Calculated properties

crystal  symmetry  method  result
BaLuFe4O7  P2_1, #4  DFT-HSE06  calculated E_g^dir 2.33 eV
Ca4N2ClF  R-3m, #166  DFT-r2SCAN  bandgap (r2SCAN, SOC not included) 2.69 eV
Sr2CoCmO6  P-1, #2  r2SCAN+U  effective mass of holes in the [011] direction 0.41 m₀; effective mass of holes in a direction inclined at 3° to [01−1] 3.2 m₀; hole effective mass m_h* at 3° from the (100) normal 4.9 m₀
YZrFe6B4  Pmmm, #47  DFT-r2SCAN  net spin moment 0.77 Bohr magnetons per atom
K2TiSi6O15  P-1, #2  DFT-HSE06  calculated band-gap energy 5.27 eV
Hf2FeCu  Fm-3m, #225  DFT-r2SCAN  unscreened Drude plasma energy 4.41 eV; lowest plasmon energy 15.64 eV; −ε′/ε″ (633 nm) 0.01; total solar absorptance of an opaque surface 44 %; visible light transmittance of a 10 nm film 30 %; interband ε_2 averaged over 800–2500 nm 30
Y5O4F7  Aea2, #41  DFT-r2SCAN  mean Bader charge on yttrium atoms 2.31 e; mean Bader charge on oxygen atoms -1.43 e; mean Bader charge on fluorine atoms -0.84 e
La2CuAl7  P-4m2, #115  DFT-r2SCAN  number of electrons in occupied 5d states per La atom 2.3; barycentre of the filled part of the La 5d band referenced to the Fermi energy -2.44 eV; number of electrons in occupied 4f states per La atom 0.2; barycentre of the filled part of the La 4f band referenced to the Fermi energy -1.67 eV; number of electrons in occupied 3d states per Cu atom 9.7; barycentre of the filled part of the Cu 3d band referenced to the Fermi energy -3.44 eV